DFT results

CaLa2Zn in Immm, (001) surface, 6.1 Å film | DFT (PBEsol) | E_surf 1.05 J/m^2